Computed values

Task: estimate the PBE result for stishovite (SiO2) (P42/mnm) (remark: doubtful: it includes the strain energy of another functional's geometry).
Answer: E − E(Ima2) 181.4 meV atom⁻¹